| formula | symmetry | case | functional | calculated electronic band gap [eV] |
|---|---|---|---|---|
| K3BAs2 | C2/c | (1 1 0) surface, slab thickness = 6.3 Å | HISS | 1.89 |